DFT results

Sr2MnS2F2 (space group P-4m2) / DFT-LDA / calculated maximum gap around the Fermi energy: 1.606 eV / calculated energy of the lowest unoccupied state relative to the highest occupied state: 1.606 eV
Zr3SSe5 (space group P3m1), neutral S vacancy, 36-atom cell, from the pure elements / SevenNet-l3i5+D3(BJ) (machine-learned potential) / formation energy E_f: 3.49 eV
Nb2WCrC2 (space group P4mm), neutral Nb-on-W antisite, 24-atom cell, from the pure elements / SevenNet-0 (machine-learned potential) / formation energy E_f: 0.20 eV
ordered Ba1.5Ca0.5SnSb2 (space group C2) / DFT (PBEsol) / heat of formation: -0.79 eV per atom